Calculations on (cyclopentadienyl)tris(dimethylamido)hafnium adsorbed on a full inhibitor layer of isopropanol (bound by iPrOH + OH* → C3H7O* + H2O; 5.0 per nm²) on OH-terminated amorphous HfO2 (6.7 OH nm⁻²) (surface cell area 1.19 nm², p = 10 Pa) with transition-state theory on r²SCAN+rVV10 (remark: not checked against measurements; one patch of a glass that a learned potential made; with estimated vibrations) yield a log10(θ) at adsorption-desorption equilibrium for the intact molecule, 250 °C, reactions ignored of -8.7.
Calculations on bis(tert-butylimido)bis(dimethylamido)molybdenum adsorbed on a full inhibitor layer of ethanol (bound by EtOH → C2H5O* + ½ H2; 6.7 per nm²), less one molecule per cell, on pristine TiN(100) (surface cell area 1.78 nm², p = 10 Pa) with transition-state theory on optB88-vdW//r²SCAN+rVV10 (remark: not checked against measurements; with estimated vibrations) yield a log10(θ) at adsorption-desorption equilibrium for the intact molecule, 250 °C, reactions ignored of -7.8.